Computed values

crystal, case, functional, remark, switching barrier [meV per formula unit]
"GaN (wurtzite), Sc content 20.8% of cation sites", "zero pressure, single Ga38Sc10N48 SQS realization, lowest switching path found with all atoms free to move independently, 48 f.u.", DFT (PBEsol), not checked against measurements, 91.6